Within r²SCAN+U, CaCu$_3$GeTc$_3$O$_{12}$ in R$\bar{3}$, #148 is found to have a bulk modulus B of 230 GPa. Co$_5$AlSi$_2$ in P4/mmm, #123 (double counting: fixed, bands: pbesol, kelvin: 600) was studied in PBEsol+DMFT at 600 K with a fixed double counting, where its magnetic-ion contribution to the states at the poorer edge of the DMFT gap (0 if there is no gap or a wide band sets it) equals 0.00 %.